InGaZnO4 in the amorphous state, O atom (bonded to 1 In, 1 Ga and 1 Zn; 3.43 Å from the defect) at an O vacancy (charge 0; the missing O was bonded to 2 In and 1 Ga; nearest metals In at 1.9 Å, In at 1.9 Å, Ga at 3.0 Å, In at 3.1 Å and Ga at 3.5 Å) by LAK on r²SCAN geometries (remark: such values missed their lab check; a learned potential made the glass) → quadrupole coupling C_Q of ¹⁷O -4.57 MHz
Ni(110) + 5.9 H/nm² (adsorbed on the bare surface), in-plane supercell area: 0.68 nm2 by r²SCAN+rVV10 (remark: its electronic state is in doubt) → mean Bader charge before the modification (surface Ni bonded to 1 H of the added atoms) -0.03 e, mean Bader charge after the modification (surface Ni bonded to 1 H of the added atoms) 0.05 e, mean length of the intact back bonds to Ni before the modification (surface Ni bonded to 1 H of the added atoms) 2.443 Å, mean length of the intact back bonds to Ni after the modification (surface Ni bonded to 1 H of the added atoms) 2.444 Å
tetragonal Hf0.5Zr0.5O2 (P42/nmc) whose O sites are 1.56% vacant, uncompensated, lattice-matched to the polar phase's (001) plane under 0% biaxial strain, own minimum-energy orientation, cation disorder from a single Hf16Zr16O63 SQS by DFT-LDA (remark: not checked against measurements) → shortest edge of the pseudocubic cell 4.997 Å, middle edge of the pseudocubic cell 5.006 Å, longest edge of the pseudocubic cell 5.197 Å
non-crystalline HfO2 layer over a non-crystalline Al2O3 underlayer, O atom (bonded to 1 H at 1.00 Å and 3 Hf at 2.14 to 2.34 Å; bonded to the added H; 4.2 Å into the amorphous HfO2 from the interface) at interstitial H (charge +1; 4.7 Å into the amorphous HfO2 from the interface) in a stack by r²SCAN ΔSCF on HSE06 geometries (remark: atoms' shifts narrowly missed their lab check; one small model of the interface) → core-level O 1s binding-energy shift (relative to the mean line inside the amorphous HfO2 without the defect) 1.44 eV
the gas-phase dissociative electron attachment e⁻ + HfCl3(OMe) → HfCl3⁻ + OCH3 by ωB97M-V//ωB97X-D3(BJ) (remark: not checked against measurements) → thermochemical threshold energy at 0 K 4.00 eV
hydroxylated monoclinic ZrO2(-111) with 4.5 bridging OH nm⁻², reaction [C6H5N]H* + HfCl4 → [C6H5N]HfCl3* + HCl at a full inhibitor layer of aniline (bound by aniline + OH* → C6H6N* + H2O; 2.3 per nm²), less one molecule per cell,, 1.33 nm² periodic slab model by optB88-vdW//r²SCAN+rVV10 (remark: not checked against measurements; a higher saddle may lie on the way; from a constrained structure, not a true saddle) → transition-state energy (relative to the separated reactants) -1.17 eV, activation barrier (from the adsorbed state) 1.53 eV
hydrogen-containing amorphous carbon (36 at.% H, cell formula C96H54), reaction C=C + HF → C(F)-CH of one molecule with one C=C bond, at one 1.32 Å bond picked as typical, with the attacked C bonded to 3 C, and the double bond's other C to 3 C at angles of 116° and 126° to the bond by transition-state theory on r²SCAN+rVV10 (remark: not checked against measurements; the glass is a bond-switching model; may be several orders of magnitude too high; no tunnelling or back reaction) → log10 of the rate constant in s⁻¹ (once the molecule is beside the bond, 25 °C) -26.5, log10 of the rate per bond in s⁻¹ (in equilibrium with the gas at 1 bar, 25 °C) -26.5
gaseous Mo(NtBu)2H, name: bis(tert-butylimido)hydridomolybdenum by r²SCAN-D4//ωB97X-D3(BJ) (remark: not checked against measurements; a ground state's spin is unsure) → adiabatic electron affinity 1.22 eV, anion vertical detachment energy 1.73 eV